1. pristine (100) face of ZrN, ordered monolayer of the thiol C18H38S (R-SH → RS* + ½ H2, R = octadecyl), grafting density 3.82 molecules/nm², 2 per simulation cell: BEEF-vdW on rev-vdW-DF2 geometries (remark: not checked against measurements) reaction energy per molecule (from the uncoated surface and the gas, negative if favourable) -2.78 eV, work function of the uncoated surface 2.71 eV
2. amorphous Si3N4 model with F and NH, rearranged, after 5.2 HF per square nanometre have adsorbed, 1.16 nm² supercell: r²SCAN+rVV10 (remark: a rebuilt layer, which a real surface needn't reach; from a provisional projection; one patch of a glass that a learned potential made) mean ICOHP of the intact back bonds to N before the modification (lifted surface Si bonded to 2 F of the added atoms) -8.24 eV, mean ICOHP of the intact back bonds to N after the modification (lifted surface Si bonded to 2 F of the added atoms) -9.09 eV
3. niobium cluster containing 4 atoms, supported on titanium(0001), most stable structure located, not reacted with the substrate: RPBE (remark: the same calculation in r2SCAN+rVV10 missed its lab check; the slab's magnetism may be an artefact) binding energy per atom against isolated adatoms (positive if bound) 0.78 eV, energy to detach one atom as an isolated adatom 0.97 eV, energy per atom relative to the bulk metal 0.65 eV, binding energy per atom against free atoms (positive if bound) 5.74 eV, energy to split into adsorbed clusters of 2 and 2 atoms 1.15 eV
4. a Si vacancy with added 2 H near the interface of SiO2 on the polar faces of 4H-SiC, 0.7 Å into the 4H-SiC from interface 1, the Si face, (0001), of 4H-SiC against SiO2: HISS (remark: one site in one model; the passivant doesn't stay bonded at the defect; the defect moves or rebonds away from this site; includes a wider rearrangement of the stack; its depth differs with its charge; a broken-symmetry spin state; the same calculation in HSE06 missed its lab check) transition level above valence band of 4H-SiC (+4/0) 0.34 eV
5. TiAl in P4/mmm, No. 123, L1_0 structure under a constant hydrostatic tension of 2 GPa, uniaxial tension along [001] with the other stresses relaxed, stress and strain measured from the hydrostatic state: r²SCAN (remark: past the first instability in r2SCAN) strain enthalpy (at 20% tensile strain) 223.5 meV/atom, strain enthalpy (at 22.5% tensile strain) 277.5 meV/atom, strain enthalpy (at 25% tensile strain) 335.4 meV/atom, strain enthalpy (at 27.5% tensile strain) 396.5 meV/atom, strain enthalpy (at 30% tensile strain) 459.9 meV/atom, strain enthalpy (at 32.5% tensile strain) 524.9 meV/atom
6. β-Ga2O3 (C2/m) with substitutional Re_Ga at a concentration of 3.2×10²¹ cm⁻³ (8.33% of Ga sites), neutral impurity under periodic boundary conditions, site surrounded by 6 O, cell held at the undoped r2SCAN lattice, without spin-orbit coupling: TASK on r²SCAN geometries (remark: not checked against measurements) calculated mean energy of the lowest majority-spin impurity band in the gap (above the valence band edge) 2.94 eV, calculated bottom of the lowest majority-spin impurity band in the gap (above the valence band edge) 2.78 eV, calculated top of the lowest majority-spin impurity band in the gap (above the valence band edge) 3.10 eV, filling of the lowest majority-spin impurity band in the gap 100 %, share on Re of the lowest majority-spin impurity band in the gap 77 %, share on Re's neighbors of the lowest majority-spin impurity band in the gap 16 %
7. Zn2SnO4 in P4122, No. 91, Ba at the Zn position, Wyckoff position 4c, coordinated by 4 O at an average distance of 1.99 Å: DD-RSH-CAM distance from the Ba atom to its nearest neighbour, O (charge +2) 2.34 Å, displacement of the Ba atom from the lattice site (charge +2) 0.11 Å, distance from the Ba atom to its nearest neighbour, O (charge +1) 2.32 Å, displacement of the Ba atom from the lattice site (charge +1) 0.14 Å, distance from the Ba atom to its nearest neighbour, O (charge 0) 2.33 Å, displacement of the Ba atom from the lattice site (charge 0) 0.08 Å
8. an extra Co atom in amorphous La2Hf2O7, charge +2, mean over cells: r²SCAN (remark: not checked against measurements; a learned potential made the glass) barrier to migrate 10 Å from its lowest site 1.98 eV
9. tetragonal (P42/nmc) Hf0.75Zr0.25O2 with Y on 12.5% of the cation sites and compensating vacancies on 3.12% of the O sites, stress-free, one quasi-random Hf21Zr7Y4O62 cell: GGA-PBEsol (remark: the same calculation in r2SCAN+rVV10 missed its lab check) energy relative to the polar Pca21 phase -6.1 meV per formula unit
10. HfF4(100) + 1 HfF4 unit, added Hf atom (originally bonded to 6 F) carrying 3 OCH3 (the surface has 3 F fewer), 1.52 nm² supercell: r²SCAN+rVV10 Bader charge of the Hf atom 2.78 e, total Bader charge of the ligands -1.82 e, outward displacement of the Hf atom 0.72 Å, length of the Hf atom's shortest bond to the surface 2.20 Å, number of the Hf atom's remaining bonds to the surface 2
11. gas-phase abstraction reaction of Al(C2H5)3 with NH2 to give Al(CH3CH)(C2H5)2 and NH3: transition-state theory with Eckart tunneling on ωB97M-V//ωB97X-D3(BJ) (remark: in ωB97M-V at 300 °C it's limited by collisions, so only an upper bound; overstated, as the saddle lies below the reactants) log10 of the reaction probability per collision (100 °C, high-pressure limit) 0.0, log10 of the reaction probability per collision (200 °C, high-pressure limit) 0.0, log10 of the reaction probability per collision (300 °C, high-pressure limit) 0.0, log10 of the reaction probability per collision (400 °C, high-pressure limit) -0.2
12. bare InP(110), Al atom (in C2H6Al; bonded to 2 C, and to 2 P of the surface) of the adsorbed product of the step AlMe3 → AlMe2* + Me*, coverage 0.68 per nm²: r²SCAN on r²SCAN+rVV10 geometries (remark: the product may have lower forms) Bader charge of Al (ground state) 2.20 e, Bader charge of Al (with the core hole, counting its charge) 1.84 e, adsorbate's gain of Bader electrons with the core hole (which overstates the charge transfer) 0.87
13. HfZrO4 in Pc, No. 7, N at an interstitial site, total magnetic moment 1 μB for q = +4 and 0 μB for q = +3, metastable configuration at q = +3: HISS (remark: one charge is never the lowest (negative U); an unsure charge correction; such values missed their lab check) vertical emission energy if radiative (electron capture at charge +4) 3.27 eV
14. hydroxylated monoclinic HfO2(-111) slab carrying 2.3 terminal OH groups, 2.3 bridging OH groups and 2.3 H2O molecules per square nanometer of surface, Mo atom (bonded to 6 F, and to 2 O of the surface) of intact adsorbed MoF6, surface coverage 0.76 nm⁻²: r²SCAN ΔSCF on r²SCAN+rVV10 geometries (remark: its lab check passed, but had no case like this; its calibration, in a metal, may not carry over; a bond of the surface opens; less sure, as electrons probably drifted into a level that the hole pulls down; functionals disagree widely; less sure for a transition metal in a compound) core-level Mo 3d5/2 binding energy (from the vacuum level of the adsorbate-free surface, calibrated to one measured line) 239.44 eV
15. Bi_6 on clean Ge(100)-p(2×2) with buckled dimers, most stable structure located, not reacted with the substrate: HSE06+D3(BJ)//r²SCAN+rVV10 (remark: the same calculation in r2SCAN+rVV10 missed its lab check; may include a change of the surface itself) binding energy per atom against isolated adatoms (positive if bound) 0.70 eV
16. reaction C2* → 2 C* on Ru/Si-terminated CsCl-type RuSi(110) precovered with 12.3 Si per nm², supercell area of 0.97 nm²: RPBE//rev-vdW-DF2 (remark: the surface itself rearranges; the saddle has no imaginary mode on a rigid slab) activation barrier from the adsorbed reactant 1.63 eV